Computed values

## alpha-quartz SiO2 (P3221), interstitial N, net spin 0 μB at charge +1 and 1 μB at charge 0
HSE06 + one-dimensional multiphonon theory results
remark: depends on where the coupling is taken; such values missed their lab check badly, and real capture can be far faster
direct multiphonon capture cross-section at 300 K (hole capture at charge 0): 1.9e-16 cm²
direct multiphonon capture cross-section at 150 K (hole capture at charge 0): 2.2e-16 cm²
direct multiphonon capture cross-section at 450 K (hole capture at charge 0): 2.1e-16 cm²
direct multiphonon capture coefficient at 300 K (hole capture at charge 0): 1.1e-09 cm³/s
activation energy of the capture cross-section near 300 K (hole capture at charge 0): 0.00 eV

## gas-phase negative ion formation via e⁻ + BHBr → BH⁻ + Br
B2GP-PLYP-D3(BJ)//ωB97X-D3(BJ) results
remark: not checked against measurements
thermochemical threshold energy at 0 K: 3.56 eV

## wurtzite AlN (P63mc), interstitial Pt
DD-RSH-CAM results
remark: a lower state may be missing; this method missed its lab check on levels
zero phonon line (electron capture at charge +1): 4.01 eV
relaxation energy (electron capture at charge +1): 1.12 eV
mean phonon energy (electron capture at charge +1): 67 meV
classical barrier to nonradiative capture (electron capture at charge +1): 1.86 eV
emission peak if radiative (electron capture at charge +1): 2.89 eV
emission width at 300 K (electron capture at charge +1): 0.70 eV

## the reaction CH3CO* + O* → CH2CO* + OH* on Co(0001)
harmonic transition-state theory on rev-vdW-DF2 results
remark: this method missed its lab check on barriers
log10 of the forward rate constant in s⁻¹ (200 °C, per site at unit coverages): 1.4
log10 of the forward rate constant in s⁻¹ (300 °C, per site at unit coverages): 3.4
log10 of the forward rate constant in s⁻¹ (400 °C, per site at unit coverages): 4.8
log10 of the backward rate constant in s⁻¹ (300 °C, per site at unit coverages): 7.0

## gas-phase dissociative electron attachment e⁻ + TiMe3 → TiMe2⁻ + CH3
r2SCAN-D4//ωB97X-D3(BJ) results
remark: not checked against measurements
thermochemical threshold energy at 0 K: 2.19 eV

## the gas-phase oxidative addition Ir(EtCp) + CH4 → IrH(EtCp)(CH3)
PW6B95-D3(BJ) on a saddle from the learned potential OrbMol-v2 results
remark: not checked against measurements; DFT didn't confirm this saddle; strong spin-orbit coupling is left out
transition-state electronic energy relative to the separated reactants (triplet path, step 1 of 2): -3.9 kJ/mol

## reaction Ru(cod)(CO)3* + O* → Ru(CO)3* + cyclo[CH(O)CH2CH2CHCHCH2CH2CH]* on Ru(0001), cod: 1,5-cyclooctadiene
r2SCAN+rVV10//rev-vdW-DF2 results
remark: the same calculation in rev-vdW-DF2 missed its lab check; a ligand is bound by another atom than usual; the barrier may be too low, as DFT didn't follow the whole path; a much lower path may exist; only an estimate, as no saddle converged
activation barrier from the separately adsorbed reactants: 3.95 eV

## gas-phase EI fragmentation pathway RuCl(CO)$_{3}$ + e⁻ → Ru(CO)$_{3}$ + Cl⁺ + 2e⁻
B2GP-PLYP-D3(BJ)//ωB97X-D3(BJ) results
remark: not checked against measurements
thermochemical threshold energy at 0 K: 16.12 eV

## Ag on W's site in amorphous W4N, mean over sites
DFT (r2SCAN) results
remark: not checked against measurements; a learned potential made the glass; only 2 sites gave a value; sites were chosen for an easy hop of the host's atom
binding energy to a neighbouring W vacancy (positive if they attract): 0.43 eV
barrier to hop into a neighbouring W vacancy: 0.24 eV
activation energy of the vacancy hop relative to W's own (barrier difference less binding): -1.13 eV

## amorphous InGaZnO$_{4}$ with an OH coverage of 6.9 nm⁻², etch step *Ga + *OH + HCl(g) → *Ga-Cl + H2O(g) (HCl turning OH into H2O, with its Cl going to Ga), 1.16 nm² cell
r2SCAN+rVV10 results
remark: one patch of a glass that a learned potential made; the surface is metastable, as it has a lower form
length of the new Ga-Cl bond in the product: 2.15 Å

## formation of adsorbed cyclopentadiene and H* from cyclo[CH$_{2}$CH$_{2}$CHCHCH]* on Mo(111)
harmonic transition-state theory on optB88-vdW//rev-vdW-DF2 results
remark: the same calculation in rev-vdW-DF2 missed its lab check on barriers
log10 of the forward rate constant in s⁻¹ (200 °C): 11.5
log10 of the forward rate constant in s⁻¹ (300 °C): 11.8
log10 of the forward rate constant in s⁻¹ (400 °C): 12.0
log10 of the backward rate constant in s⁻¹ (300 °C, per site at unit coverages): 7.9

## the reaction Si2H6* → 2 SiH3* on Rh(111) precovered with 6.0 Cl per nm², 1.01 nm² cell
harmonic transition-state theory on RPBE//rev-vdW-DF2 results
remark: a bond is so stretched that an adsorbate may be little more than its pieces; an adsorbed state may be short-lived; the path may rise further; only an estimate, as no saddle converged; further bonds break past the saddle
log10 of the backward rate constant in s⁻¹ (300 °C, per site at unit coverages): -6.4

## B1 magnesium oxide, F–N complex (FO–NO), in its lowest form at each charge
DFT (r2SCAN) results
remark: not checked against measurements
lowest principal value of the elastic dipole (positive if it expands the crystal) (charge 0): 5.2 eV
middle principal value of the elastic dipole (positive if it expands the crystal) (charge 0): 5.4 eV
highest principal value of the elastic dipole (positive if it expands the crystal) (charge 0): 5.8 eV

## the gas-phase oxidative addition CoCp(CO) + H2O → CoHCp(OH)(CO)
ωB97M-V//ωB97X-D3(BJ) results
remark: this method missed its lab check on activation energies
activation enthalpy at 298 K (from separated reactants, triplet path): 142.2 kJ/mol

## a 3-atom Ir cluster on hydroxylated α-Al2O3(0001), with 15.3 bridging OH per nm², lowest form found, unreacted with the surface
r2SCAN+rVV10 results
remark: this method missed its lab check
binding energy per atom against isolated adatoms (positive if bound): 2.22 eV
energy to detach one atom as an isolated adatom: 3.38 eV
energy per atom relative to the bulk metal: 3.96 eV
binding energy per atom against free atoms (positive if bound): 3.62 eV

## the gas-phase dissociative electron attachment e⁻ + Al(CF3)Cl → Al(CF3) + Cl⁻
CCSD(T)//ωB97X-D3(BJ) results
remark: not checked against measurements
thermochemical threshold energy at 0 K: -0.19 eV

## amorphous In-Ga-Zn oxide (In:Ga:Zn = 2:1:2), H atom (neighbours Zn at 1.69 Å (which has 4 O), In at 2.04 Å (4 O); nearest O at 2.35 and 2.56 Å) at interstitial H (charge 0; as H on metal; nearest metals Zn at 1.7 Å, In at 2.0 Å, Zn at 3.1 Å, In at 3.2 Å and Ga at 3.3 Å)
LAK on r2SCAN geometries results
remark: a learned potential made the glass; the structure isn't a minimum in HSE06; this form is never the stable one in HSE06
isotropic ¹H hyperfine coupling: 520 MHz
principal ¹H hyperfine value (smallest in size): 516 MHz
principal ¹H hyperfine value (middle in size): 518 MHz
principal ¹H hyperfine value (largest in size): 525 MHz

## gaseous AlI3, 10 Pa in 100 Pa of N2
CCSD(T)//PBE0-D3(BJ) results
remark: not checked against measurements
log10 of the equilibrium fraction of formula units that are monomers (100 °C): -0.7
log10 of the equilibrium fraction of formula units that are monomers (200 °C): 0.0
log10 of the equilibrium fraction of formula units that are monomers (300 °C): 0.0
log10 of the equilibrium fraction of formula units that are monomers (400 °C): 0.0

## amorphous HfO$_{2}$ with 6.7 OH/nm², tetrakis(dimethylamido)hafnium adsorbed on a full inhibitor layer of butanethiol (bound by BuSH + OH* → C4H9S* + H2O; 3.3 per nm²), less one molecule per cell,, 1.19 nm² cell, gas at 10 Pa
transition-state theory on optB88-vdW//r2SCAN+rVV10 results
remark: not checked against measurements; one patch of a glass that a learned potential made; with estimated vibrations
log10 of the equilibrium fractional coverage by the intact molecule, ignoring reactions (250 °C): -9.0

## (110)-oriented silicon terminated with one hydrogen per topmost surface atom, reaction Si-H* + AsH3 → Si-AsH2* + H2, 1.25 nm² cell
rev-vdW-DF2//r2SCAN+rVV10 results
remark: not checked against measurements
reaction energy (from the separated reactants to the adsorbed products): -0.43 eV
reaction energy (from the separated reactants to the separated products): -0.38 eV
desorption energy of the gaseous product: 0.05 eV

## amorphous In-Ga-Zn oxide (In:Ga:Zn = 1:1:2), 12 O atoms (those within 4 Å of the defect) at interstitial H (charge -1; as H on metal; nearest metals Zn at 1.7 Å, In at 1.9 Å, Zn at 3.2 Å, Ga at 3.3 Å and Ga at 3.3 Å)
DFT (r2SCAN) results
remark: not checked against measurements; a learned potential made the glass; usually not the lowest form at this charge; without the cell's charged background, about 0.2 eV higher per unit of positive charge
mean initial-state O 1s binding-energy shift (relative to the same atoms without the defect): -0.09 eV

## loss of one F atom from adsorbed SiClF to the Ni/Si-terminated NiSi(111) surface, leaving SiCl* and F*
harmonic transition-state theory on RPBE//rev-vdW-DF2 results
remark: the surface itself rearranges
log10 of the forward rate constant in s⁻¹ (200 °C): 6.0
log10 of the forward rate constant in s⁻¹ (300 °C): 7.1
log10 of the forward rate constant in s⁻¹ (400 °C): 7.9
log10 of the backward rate constant in s⁻¹ (300 °C, per site at unit coverages): 0.8

## β-Si$_{3}$N$_{4}$(0001) surface with 6.0 NH$_{2}$ and 6.0 NH groups per nm², surface N atom (bonded to H and Si, and to Si of the adsorbate; donating an H bond to N; 0.1 Å above the adsorbate-free surface's top heavy atom) beside the adsorbed product of the step N-H* + SiH(NMe2)3 → N-SiH(NMe2)2* + HNMe2, coverage 0.67 per nm²
r2SCAN ΔSCF on r2SCAN+rVV10 geometries results
remark: its lab check passed, but had no case like this; the product may have lower forms
core-level N 1s binding energy (from the vacuum level of the adsorbate-free surface, calibrated to one measured line): 401.41 eV
core-level N 1s binding-energy shift (relative to the substrate's own line): 0.99 eV
initial-state part of the N 1s shift (relative to the substrate's own line): 0.56 eV
final-state (screening) part of the N 1s shift (relative to the substrate's own line): 0.43 eV

## a-Hf$_{2}$Si$_{2}$O$_{5}$N$_{2}$, reaction Si-O + HF → Si-F + H-O of one molecule with one Si-O bond, at one 1.63 Å bond picked as typical, with the attacked Si bonded to 1 O and 3 N, and the leaving O to 2 Si at an angle of 132° to the bond, in the product
r2SCAN+rVV10 results
remark: a learned potential made the glass; the molecule splits at another bond first; the attacked bond doesn't fully break
distance from the attacked Si to the leaving O: 1.80 Å
distance from the attacked Si to the molecule's F: 1.67 Å
distance from the molecule's F to the transferred H: 3.11 Å
distance from the leaving O to the transferred H: 1.02 Å

## the aqueous cleavage of the Si-O bond of SiH3-OSiH3 (a cluster model of hydrogen silsesquioxane) by F⁻, 3 further explicit waters, etchant at 1 mol/L, associative path
ωB97M-V/C-PCM//B3LYP-D4 results
remark: this method missed its lab check; rough, as its top isn't a saddle
Gibbs energy barrier at 25 °C (largest rise from the reactants or any minimum reached first): 67.0 kJ/mol
log10 of the Eyring rate per bond in s⁻¹ (25 °C, 1 mol/L of etchant): 1.1

## pristine (10$\bar{1}$0) face of GaN, ordered monolayer of the thiol C18H38S (R-SH → RS* + H*, R = octadecyl, H* on a surface anion), 4.06 molecules per nm², 2 per cell
rev-vdW-DF2 results
remark: this kind of calculation missed its lab check; such changes were mostly too negative
change in work function on coating (the step in the vacuum level, with no band bending): -0.87 eV

## step in which adsorbed Ni(C$_{2}$H$_{5}$)Cl and adsorbed H react to give adsorbed NiCl and adsorbed C$_{2}$H$_{6}$ on Al/Ni-terminated NiAl(110)
RPBE//rev-vdW-DF2 results
remark: the saddle is only one stage's, and another may be higher; DFT didn't follow the whole path
activation barrier from the separately adsorbed reactants: 0.29 eV

## a-InGaZnO (In:Ga:Zn = 2:1:1), O atom (bonded to 2 In and 1 Ga; to 2 In, 1 Ga and 1 Zn without the defect; 3.91 Å from the defect) at interstitial H (charge +1; as a hydroxyl; nearest metals Ga at 2.3 Å, In at 2.4 Å, Ga at 2.5 Å, Ga at 2.8 Å and In at 3.0 Å)
DFT (r2SCAN) results
remark: not checked against measurements; a learned potential made the glass; without the cell's charged background, about 0.2 eV higher per unit of positive charge; with the core hole its sign may differ
initial-state O 1s binding-energy shift (relative to its element's mean in the defect-free film): -0.38 eV
initial-state O 1s binding-energy shift (relative to the same atom without the defect): -0.35 eV

## amorphous AlF$_{3}$, ligand transfer F* + SiCl2(CH3)2 → Cl* + SiFCl(CH3)2, which hands Cl to a top Al atom (originally bonded to 5 F), 1.39 nm² cell
transition-state theory on rev-vdW-DF2//r2SCAN+rVV10 results
remark: r2SCAN+rVV10 missed its lab check on barriers; a higher saddle may lie on the way; one site of one small amorphous model; the barrier may be largely the molecule's release from another site
log10 of the rate of crossing the barrier in s⁻¹ (from the gas at 1 Torr, per free site, 150 °C): -4.6
log10 of the rate of crossing the barrier in s⁻¹ (from the gas at 1 Torr, per free site, 250 °C): -3.7
log10 of the rate of crossing the barrier in s⁻¹ (from the gas at 1 Torr, per free site, 350 °C): -3.1
log10 of the rate constant of crossing the barrier in s⁻¹ (from the adsorbed state, 150 °C): -3.3
log10 of the rate constant of crossing the barrier in s⁻¹ (from the adsorbed state, 250 °C): -0.4
log10 of the rate constant of crossing the barrier in s⁻¹ (from the adsorbed state, 350 °C): 1.6

## Cl-substituted 2H-WS$_{2}$ (P63/mmc, 1% of S replaced, N_Cl = 3.7×10²⁰ cm⁻³), bulk layered crystal, periodic array of neutral dopants, at the undoped r2SCAN+rVV10 lattice, no spin-orbit coupling
r2SCAN on r2SCAN+rVV10 geometries results
remark: not checked against measurements; its carriers are neither clearly free nor bound; the conduction band edge is ill-defined
shift on doping of the lowest level into which the conduction band edge splits: -0.079 eV
spectral weight of the lowest level into which the conduction band edge splits: 72 %
shift on doping of the second-lowest level into which the conduction band edge splits: 0.026 eV
spectral weight of the second-lowest level into which the conduction band edge splits: 12 %
shift on doping of the third-lowest level into which the conduction band edge splits: 0.073 eV
spectral weight of the third-lowest level into which the conduction band edge splits: 8 %

## a-InGaZnO (In:Ga:Zn = 2:3:1), In atom (bonded to 5 O at 2.04 to 2.30 Å), defect-free, quenched sample 2
r2SCAN with semicore states results
remark: such values missed their lab check, which had only other elements; a learned potential made the glass
quadrupole coupling C_Q of ¹¹⁵In: -261 MHz

## amorphous TiO$_{2}$ with 4.1 OH/nm², reaction O-H* + Ru(EtCp)2 → O-Ru(EtCp)* + EtCpH (Ru(EtCp)2 = bis(ethylcyclopentadienyl)ruthenium) at a full inhibitor layer of pyridine (bound by pyridine + H* → C5H6N*; 1.4 per nm²), 1.46 nm² cell
rev-vdW-DF2//r2SCAN+rVV10 results
remark: not checked against measurements; one patch of a glass that a learned potential made; the reference layer relaxed to a lower form
transition-state energy (relative to the separated reactants): 1.46 eV
activation barrier (from the adsorbed state): 2.29 eV
shift of the transition-state energy by the inhibitor (inhibited less uninhibited surface, each at its best site): 1.01 eV
reaction energy (from the separated reactants to the adsorbed products): 0.70 eV
reaction energy (from the separated reactants to the separated products): 1.58 eV